Q: What does r2SCAN give for interstitial N (N_{i}) diffusion in gold in #225 (N in 6-fold Au coordination at the rate-determining saddle point for three-dimensional diffusion)?
A: The vibrational energy ħω of N in the fixed host (lower of two modes across the path) is 57 meV and the vibrational energy ħω of N in the fixed host (higher of two modes across the path) is 57 meV.